Simulation summary

| Compound | Symmetry | System | Functional | Remark | Specific surface energy [J m⁻²] |
|---|---|---|---|---|---|
| Sc<sub>5</sub>AsTe<sub>5</sub>(100) slab | C2/m, No. 12 | 18.1 Å slab | r2SCAN meta-GGA | - | 1.0 |
| YAlSi | P-62m | (10-10) surface, 12.1 Å film | r2SCAN meta-GGA | - | 1.2 |
| Sr<sub>6</sub>Sb<sub>3</sub>O<sub>2</sub>(101) slab | I4/mmm, No. 139 | 4.9 Å slab | HISS | doubtful: it includes the strain energy of another functional's geometry | 0.5 |
| Nb<sub>2</sub>Ir<sub>2</sub>In(100) slab | P4/mbm, No. 127 | 11.5 Å slab | PET-OMat-S (machine-learned potential) | - | 2.0 |